Calculated properties

monoclinic TaAg4 (C2/m, #12) by HSE => calculated band gap 0.00 eV
monoclinic Sr2CaI6 (C2/m, #12) by GLLB-SC => calculated band gap 6.42 eV
Ca2Hf2Ni11Pd (I4/mmm) by LDA => calculated band gap 0.00 eV
trigonal InB2N2Sb (P3m1, #156) by N12-SX => calculated band gap 0.00 eV
trigonal Mg3Be3Se5Te (P3m1, #156) by HSE => calculated band gap 2.90 eV
hexagonal SrPdO3 (P6_3/mmc, #194), in the BaPdO3 lattice by HSE => calculated band gap 3.23 eV
Ti3Se4Te2 (P-6m2), on the lattice of Mo3Se4Te2 by HSEsol => calculated band gap 0.00 eV
HfNb2Mo (Immm) by GGA-PBEsol => calculated band gap 0.00 eV
Ti2Ta2SSe7 (P3m1), on the lattice of Hf2Ta2SSe7 by HSE06+D3(BJ) => calculated band gap 0.00 eV
trigonal Sb7AlN4P4 (P3m1, #156), in the In7AlN4P4 lattice by HSE => calculated band gap 0.00 eV
hexagonal Ge3SiC4 (P-6m2, #187) by GLLB-SC => calculated band gap 3.08 eV
C11H13ClN2O (P-1), +1% uniaxial strain along [100] by MS-B86bl => calculated band gap 3.45 eV
tetragonal PbSiP2 (I-42d, #122) by HSE => calculated band gap 0.29 eV
monoclinic Au8Mg3 (C2/m, #12) by HSE => calculated band gap 0.00 eV
cubic Cu7Cd (Fm-3m, #225), in the Cu7In lattice by r²SCAN => calculated band gap 0.00 eV
ramsdellite TiO2 (Pnma) by GGA-PBEsol => calculated band gap 2.57 eV; vs experimental value: TiO2 (phase not stated): band gap = 3.01 eV